Computed values

Within r²SCAN+rVV10, RbBiSn2Cl8 (P-1, no. 2) is found to have a Bi quadrupolar coupling magnitude of 121 MHz, a maximum bismuth nuclear quadrupole resonance (NQR) frequency of 19.6 MHz, a Vzz(Sn) of -16.0 ×10²¹ V/m² and an asymmetry parameter of the electric field gradient at Sn of 0.17. Within r²SCAN, NaZnGaF6 (P-31c, no. 163) is found to have a Zn quadrupolar coupling magnitude of 6.46 MHz, a maximum zinc nuclear quadrupole resonance (NQR) frequency of 1.94 MHz, a Vzz(Ga) of 1.35 ×10²¹ V/m², an asymmetry parameter of the electric field gradient at Ga of 0.00, a Ga quadrupolar coupling magnitude of 5.60 MHz and a maximum gallium nuclear quadrupole resonance (NQR) frequency of 2.80 MHz. YRhPdGe2 (P4/nmm, no. 129) was studied in r²SCAN, where its Pd quadrupolar coupling magnitude equals 30.9 MHz and its maximum palladium nuclear quadrupole resonance (NQR) frequency equals 9.28 MHz. Ti4NbRu (C2/m, no. 12) was studied in r²SCAN, where its Ru quadrupolar coupling magnitude equals 56.3 MHz and its maximum ruthenium nuclear quadrupole resonance (NQR) frequency equals 16.0 MHz. Within r²SCAN+rVV10, BaAuScTe3 (C2/m, no. 12) is found to have a Sc quadrupolar coupling magnitude of 9.33 MHz and a maximum scandium nuclear quadrupole resonance (NQR) frequency of 1.99 MHz. Within r²SCAN+U, BaNiRuO6 (C2, no. 5) is found to have a Ni quadrupolar coupling magnitude of 18.2 MHz, a maximum nickel nuclear quadrupole resonance (NQR) frequency of 9.71 MHz, a Vzz(Ru) of -16.0 ×10²¹ V/m², an asymmetry parameter of the electric field gradient at Ru of 0.42, a Ru quadrupolar coupling magnitude of 178 MHz and a maximum ruthenium nuclear quadrupole resonance (NQR) frequency of 51.7 MHz. Within r²SCAN, RbKCdF4 (I4mm, no. 107) is found to have a K quadrupolar coupling magnitude of 1.90 MHz, a maximum potassium nuclear quadrupole resonance (NQR) frequency of 0.951 MHz, a Vzz(Cd) of -2.79 ×10²¹ V/m² and an asymmetry parameter of the electric field gradient at Cd of 0.00. Rb2NiF4 (I4/mmm) was studied in r²SCAN+U, where its Ni quadrupolar coupling magnitude equals 13.3 MHz and its maximum nickel nuclear quadrupole resonance (NQR) frequency equals 6.63 MHz.